Calculations on monoclinic BaBr2O2SrZn in #8 with optB86b-vdW (remark: doubtful: it includes the strain energy of another functional's geometry) yield an energy of mixing from Ba2ZnO2Br2 and Sr2ZnO2Br2 in the C2/m structure of 5.783 meV/atom.